Computed values

Crystal; Symmetry; Functional; Result
Pb3GaCl7; C2/m; r2SCAN+rVV10; "nearest neighbours (Pb–Cl) 2.85 Å; nearest neighbours (Ga–Cl) 2.98 Å"
AlIrO4; I41md; r²SCAN; "log moment slope with log volume 13.7; hydrostatic bulk modulus 249 GPa"